Computed values

a R8 Ge(11-20) slab (12.3 Å film, hydrogen-capped) was studied in GGA-PBE (remark: doubtful: it includes the strain energy of another functional's geometry), where its surface formation energy with respect to the bulk and H2 molecules equals 0.312 J/m^2.

The (10-10) surface of 2H-SiC (P63mc) (8.0 Å film, hydrogen-capped) was studied in PBE+D3 (remark: doubtful: it includes the strain energy of another functional's geometry), where its surface formation energy with respect to the bulk and H2 molecules equals 0.067 J/m^2.

Within GGA-PBEsol, a zincblende Si0.5Ge0.5(110) slab (F-43m) (3.9 Å film, hydrogen-capped) is found to have a surface formation energy with respect to the bulk and H2 molecules of 0.254 J/m^2.

an α-Sn(111) slab (11.3 Å film, hydrogen-capped) was studied in GGA-PBEsol, where its surface formation energy with respect to the bulk and H2 molecules equals 0.395 J/m^2.

Within PET-OMAD-S (machine-learned potential), an orthorhombic ordered Ge0.25Si0.75(010) slab (Pmc2_1) (20.1 Å film, hydrogen-capped) is found to have a surface formation energy with respect to the bulk and H2 molecules of 0.201 J/m^2.

an orthorhombic SnSi2Ge3(010) slab (Imm2) (6.1 Å film, hydrogen-capped) was studied in GGA-PBE (remark: doubtful: it includes the strain energy of another functional's geometry), where its surface formation energy with respect to the bulk and H2 molecules equals 0.236 J/m^2.

Within GGA-PBEsol, a zincblende Sn0.5Ge0.5(110) slab (11.0 Å film, hydrogen-capped) (remark: doubtful: it includes the strain energy of another functional's geometry) is found to have a surface formation energy with respect to the bulk and H2 molecules of 0.324 J/m^2.

Within r²SCAN+rVV10, the (111) surface of C (Fd-3m) (10.3 Å film, hydrogen-capped) (remark: doubtful: it includes the strain energy of another functional's geometry) is found to have a surface formation energy with respect to the bulk and H2 molecules of -0.695 J/m^2.

Within MACE-MPA-0 (machine-learned potential), the (10-10) surface of SnSi3 (P-3m1) (3.5 Å film, hydrogen-capped) is found to have a surface formation energy with respect to the bulk and H2 molecules of 0.034 J/m^2.

Within r²SCAN, a diamond cubic Si(001) slab (8.2 Å film, hydrogen-capped) is found to have a surface formation energy with respect to the bulk and H2 molecules of 0.512 J/m^2.

a trigonal ordered Si0.5Ge0.25Sn0.25(11-20) slab (P3m1) (6.1 Å film, hydrogen-capped) was studied in LDA (remark: doubtful: it includes the strain energy of another functional's geometry), where its surface formation energy with respect to the bulk and H2 molecules equals 0.079 J/m^2.

a monoclinic Ge2Si(100) slab (C2/m) (17.8 Å film, hydrogen-capped) was studied in GGA-PBE (remark: doubtful: it includes the strain energy of another functional's geometry), where its surface formation energy with respect to the bulk and H2 molecules equals 0.272 J/m^2.